Computed values

## Nb(110) with 0.8 F per nm² on its terrace, etch step *NbF4 + *F → NbF5(g) (the Nb is an adatom, and takes F from the terrace), 1.23 nm² cell
r²SCAN+rVV10 results
remark: other bonds change too
Nb-F separation at the saddle point (bond formed in the reaction): 2.28 Å
Nb-F interatomic distance at the saddle point, shorter of two bonds the reaction breaks: 3.74 Å
Nb-F distance at the transition state, a bond that the reaction breaks, longer of two: 4.55 Å
lower bound on the imaginary-mode wavenumber of the transition state: 25 cm⁻¹